1. Zr₃Pd₅ (P4/nmm, tetragonal): r²SCAN computed band gap 0.00 eV
2. RbNb(BO₃)₂ (R3̄m, rhombohedral): HSE06 computed least direct gap 3.80 eV